Calculated properties

amorphous SiO2, reaction Si-O + H2 → Si-H + H-O of one molecule with one Si-O bond, at one 1.64 Å bond picked for a low product, with the attacked Si bonded to 4 O, and the leaving O to 2 Si at an angle of 157° to the bond by r2SCAN+rVV10 (remark: a learned potential made the glass) -> zero-point energy correction to the pre-reaction complex energy (relative to the free gas and the empty glass) 0.12 eV, zero-point vibrational energy (ZPVE) correction to the saddle-point energy relative to the free molecule and the gas-free glass 0.15 eV, zero-point energy correction to the reaction energy (relative to the free gas and the empty glass) 0.24 eV
HfSiO4 (amorphous), reaction Si-O + H2 → Si-H + H-O of one molecule with one Si-O bond, attack at the Si of one SiO4 unit, 1.62 Å bond taken as typical, leaving O shared by 2 Si with a bridging angle of 133° by r2SCAN+rVV10 (remark: a learned potential made the glass) -> zero-point energy correction to the pre-reaction complex energy (relative to the free gas and the empty glass) 0.07 eV, zero-point vibrational energy (ZPVE) correction to the saddle-point energy relative to the free molecule and the gas-free glass 0.13 eV
amorphous SiO2 with one OH group to six Si (modelled as Si36O75H6), reaction Si-O + H2 → Si-H + H-O of one molecule with one Si-O bond, at one 1.62 Å bond picked as typical, with the attacked Si bonded to 4 O, and the leaving O to 2 Si at an angle of 131° to the bond by r2SCAN+rVV10 (remark: the glass is a bond-switching model) -> zero-point energy correction to the pre-reaction complex energy (relative to the free gas and the empty glass) 0.15 eV, zero-point vibrational energy (ZPVE) correction to the saddle-point energy relative to the free molecule and the gas-free glass 0.14 eV, zero-point energy correction to the reaction energy (relative to the free gas and the empty glass) 0.26 eV
amorphous Al2SiO5, reaction Si-O + NH3 → Si-NH2 + H-O of one molecule with one Si-O bond, at one 1.6 Å bond picked for a low product, with the attacked Si bonded to 4 O, and the leaving O to 1 Si and 1 Al at an angle of 156° to the bond by r2SCAN+rVV10 (remark: a learned potential made the glass; other bonds change too) -> zero-point energy correction to the pre-reaction complex energy (relative to the free gas and the empty glass) 0.15 eV, zero-point energy correction to the reaction energy (relative to the free gas and the empty glass) 0.16 eV
hydrogenated amorphous silicon carbonitride (SiCN:H) with 39% H (modelled as Si36N22C28H54), reaction Si-C + CH3OH → Si-OCH3 + H-C of one molecule with one Si-C bond, at one 1.9 Å bond picked as typical, with the attacked Si bonded to 1 N and 3 C, and the leaving C to 1 H and 3 Si at angles of 104°, 110° and 121° to the bond by r2SCAN+rVV10 (remark: the glass is a bond-switching model) -> zero-point energy correction to the pre-reaction complex energy (relative to the free gas and the empty glass) 0.04 eV, zero-point vibrational energy (ZPVE) correction to the saddle-point energy relative to the free molecule and the gas-free glass -0.04 eV, zero-point energy correction to the reaction energy (relative to the free gas and the empty glass) 0.07 eV
amorphous porous organosilicate (SiCOH) with a 2:3 molar ratio of methyl groups to silicon (Si27C18O45H54 structural model), reaction Si-CH3 + NH3 → Si-NH2 + CH4 of one molecule with one Si-CH3 bond, at a typical Si–C linkage of 1.84 Å, target Si bonded to 3 O and 1 C, leaving C to 3 H and 1 Si, with Si–C–X angles of 109°, 111° and 112° by r2SCAN+rVV10 (remark: the glass is a bond-switching model) -> zero-point energy correction to the pre-reaction complex energy (relative to the free gas and the empty glass) 0.04 eV, zero-point vibrational energy (ZPVE) correction to the saddle-point energy relative to the free molecule and the gas-free glass -0.05 eV, zero-point vibrational energy correction to ΔE_rxn (from the separated molecule and glass, by-product taken out to the gas phase) -0.01 eV
bridged organosilica glass (SiCOH) with 25% CH2 and 75% O bridges (simulated as Si32C16O48H32), reaction Si-O + HBr → Si-Br + H-O of one molecule with one Si-O bond, attack at the Si of one SiO4 unit, 1.62 Å bond taken as typical, leaving O shared by 2 Si with a bridging angle of 136° by r2SCAN+rVV10 (remark: the glass is a bond-switching model) -> zero-point energy correction to the pre-reaction complex energy (relative to the free gas and the empty glass) 0.07 eV
carbon-doped oxide (SiCOH) with one CH3 per Si (amorphous Si22C22O33H66 model), reaction Si-O + HBr → Si-Br + H-O of one molecule with one Si-O bond, for a single site chosen for its low-energy product, bond length 1.65 Å, the Si under attack bound to 3 O and 1 C and the departing O to 2 Si at 128° to that bond by r2SCAN+rVV10 (remark: the glass is a bond-switching model) -> zero-point energy correction to the pre-reaction complex energy (relative to the free gas and the empty glass) 0.05 eV, zero-point energy correction to the reaction energy (relative to the free gas and the empty glass) 0.13 eV
amorphous Al2O3, reaction Al-O + HBr → Al-Br + H-O of one molecule with one Al-O bond, at one 1.74 Å bond picked as typical, with the attacked Al bonded to 4 O, and the leaving O to 3 Al at angles of 114° and 116° to the bond by r2SCAN+rVV10 (remark: a learned potential made the glass; other bonds change too) -> zero-point energy correction to the pre-reaction complex energy (relative to the free gas and the empty glass) 0.09 eV
amorphous In2O3, reaction In-O + H2O → In-OH + H-O of one molecule with one In-O bond, at one 2.23 Å bond picked as typical, with the attacked In bonded to 6 O, and the leaving O to 4 In at angles of 101°, 103° and 114° to the bond by r2SCAN+rVV10 (remark: a learned potential made the glass; other bonds change too; includes a lasting rearrangement of the glass) -> zero-point energy correction to the pre-reaction complex energy (relative to the free gas and the empty glass) 0.12 eV, zero-point energy correction to the reaction energy (relative to the free gas and the empty glass) 0.12 eV
borophosphosilicate glass with three B and two P to 14 Si (modelled as Si28B6P4O75), reaction B-O + H2 → B-H + H-O of one molecule with one B-O bond, at one 1.37 Å bond picked as typical, with the attacked B bonded to 3 O, and the leaving O to 1 B and 1 Si at an angle of 138° to the bond by r2SCAN+rVV10 (remark: the glass is a bond-switching model) -> zero-point energy correction to the pre-reaction complex energy (relative to the free gas and the empty glass) 0.08 eV, zero-point vibrational energy (ZPVE) correction to the saddle-point energy relative to the free molecule and the gas-free glass 0.13 eV, zero-point energy correction to the reaction energy (relative to the free gas and the empty glass) 0.25 eV
amorphous H12Si108 (a-Si:H, 10 at.% H), reaction Si-H + HF → Si-F + H2 of one molecule with one Si-H bond, at one 1.49 Å bond picked as typical, with the attacked Si bonded to 2 H and 2 Si, and the leaving H to 1 Si by r2SCAN+rVV10 (remark: a learned potential made the glass; some cells of the glass have a lower form) -> zero-point energy correction to the pre-reaction complex energy (relative to the free gas and the empty glass) 0.07 eV, zero-point vibrational energy (ZPVE) correction to the saddle-point energy relative to the free molecule and the gas-free glass -0.03 eV, zero-point vibrational energy correction to ΔE_rxn (from the separated molecule and glass, by-product taken out to the gas phase) -0.13 eV